Within GFN1-xTB (tight binding), PdRhRu12 (P2/m) is found to have a mixing energy relative to PdRu6 and RhRu6 in the R-3m structure of 4.275 meV per atom.